DFT results

polar o-phase (Pca21) HfO₂ (101) film with 8 layers of metal ions and vacuum on both sides, polar axis c, at -3% biaxial strain, with 1 × (OH⁻ added on the positive face and H⁺ added on the negative face) per 34 Å² cell; r2SCAN+rVV10 (remark: the same calculation in HSE06 missed its lab check; sensitive to the arrangement of H; the k-mesh can miss a band edge); IE from the bulk valence band edge (P⁺ face): 6.45 eV; IP (bulk VBM, P⁻ surface): 6.37 eV
pair of neutral Ne and Xe atoms in vacuum, lowest electronic state found, relative to the separate atoms; scalar-relativistic LDA (remark: the same calculation in r2SCAN missed its lab check on noble gases' repulsion below 80 eV); energy relative to the separated atoms at R = 1.1 Å: 60.58 eV; energy relative to the separated atoms at R = 1.2 Å: 40.67 eV; energy relative to the separated atoms at R = 1.3 Å: 28.28 eV; energy relative to the separated atoms at R = 1.4 Å: 20.24 eV; energy relative to the separated atoms at R = 1.5 Å: 14.73 eV; energy relative to the separated atoms at R = 1.6 Å: 10.77 eV